[r2SCAN+rVV10] short-circuited Au(001)/wurtzite Al0.67Sc0.33N(0001)/Au(001) capacitor, thickness 8 cation planes, cation-ordered alloy (zigzag chains of the less abundant cation), fcc-Au strained in plane to the ferroelectric, atomically sharp interfaces, monodomain (remark: this method missed its lab check; includes any change in the interface's bonding): change in the electron barrier on polarization switching (pointing away from the electrode minus toward it) = 0.61 eV, effective screening length = 0.027 Å